tetragonal Co₂PtNi [P4/mmm, No. 123], -1.6% biaxial strain in the (001) plane; GGA-PBEsol; magnetic moment: 1.1 Bohr magnetons per atom